* ordered AgBr0.5I0.5, two-dimensional structure, 2L, θ = 180°, I atop Br: rev-vdW-DF2 (remark: doubtful) electron affinity 5.10 eV
* ZrSeHI, two-dimensional structure: HSE06+D3 (remark: doubtful) electron affinity 2.34 eV